r2SCAN predicts that tetragonal RuNb (No. 123) has a DOS within ~0.4 eV of EF of 1.069 states/eV per atom.
r2SCAN predicts that a neutral platinum-on-niobium antisite (Pt_Nb) in rhombohedral AlPtMo3Nb3 (No. 146) (32-atom cell) has a DOS within ~0.4 eV of EF of 0.897 states/eV per atom.
HISS gives monoclinic Pd4Pt5FeMg4 (No. 8) (middle pair) a DOS within ~0.4 eV of EF of 0.305 states/eV per atom, a spin polarisation near the Fermi level of -6.27 %, a total spin moment ms of the cell of 7.829 Bohr magnetons and a maximum local spin moment of 3.642 Bohr magnetons.
M06-SX predicts that an antimony substitutional on tin (Sb_Sn) in tetragonal SnMg2SrSi (No. 107) (1 in 5) has a DOS within ~0.4 eV of EF of 0.245 states/eV per atom.
LDA gives trigonal Cu2MgCa2 (No. 164) a DOS within ~0.4 eV of EF of 0.678 states/eV per atom.
PBEsol+U gives A15 AuTi3 a DOS within ~0.4 eV of EF of 1.073 states/eV per atom.
HSE06 predicts that a silver substitutional on zinc (Ag_Zn) in hexagonal AlZn2Sr4Si5 (No. 187) (1 in 6) (remark: doubtful: the cells may differ in a second way, such as a distortion that only some of them made, so their differences needn't come from the stated change) has a DOS within ~0.4 eV of EF of 0.299 states/eV per atom.
r²SCAN+SOC predicts that an arsenic substitutional on lead (As_Pb) in tetragonal PbAu2Yb2 (No. 127) (1 in 6) (remark: doubtful: the average over energy may be far from the value at the Fermi level itself, and can even change the other way) has a DOS within ~0.4 eV of EF of 3.923 states/eV per atom.
LDA (VWN) gives a zinc substitutional on iron (Zn_Fe) (11-fold site) in hexagonal Fe6MgP4 (No. 187) (16.7% Zn) a DOS within ~0.4 eV of EF of 0.821 states/eV per atom, a spin polarisation near the Fermi level of -22.49 %, a total spin moment ms of the cell of 1.816 Bohr magnetons and a maximum local spin moment of 0.779 Bohr magnetons.
MS-B86bl gives tetragonal Rh4La2Ge3Si (No. 115) a DOS within ~0.4 eV of EF of 0.585 states/eV per atom.
rVV10 gives the neutral manganese vacancy (V_Mn) in monoclinic Mn2TaS6 (No. 12) (27-atom cell) a DOS within ~0.4 eV of EF of 0.380 states/eV per atom, a spin polarisation near the Fermi level of -0.42 %, a total spin moment ms of the cell of 13.34 Bohr magnetons and a maximum local spin moment of 2.744 Bohr magnetons.
LDA gives Bi2Te3-type In2Te3 a DOS within ~0.4 eV of EF of 0.399 states/eV per atom.
PBEsol predicts that a neutral palladium-on-indium antisite (Pd_In) (next to 6 In, 6 Pd and 1 Pt) in rhombohedral In4Pd3Pt (No. 146) (32-atom cell) has a DOS within ~0.4 eV of EF of 0.395 states/eV per atom.
WC predicts that Hf substituting for Sc in ScNi2Ga (Fm-3m) (1 in 8) has a DOS within ~0.4 eV of EF of 0.651 states/eV per atom.
HSE12 predicts that Y substituting for Ir in IrSn (P-3m1) (1 in 18) has a DOS within ~0.4 eV of EF of 0.293 states/eV per atom.
r2SCAN gives Mo4Ru6CoNi (Cm) a DOS within ~0.4 eV of EF of 0.984 states/eV per atom and a ΔE_mix vs. P3m1 Mo2Ru3Ni and P3m1 Mo2Ru3Co of 12.95 meV/atom.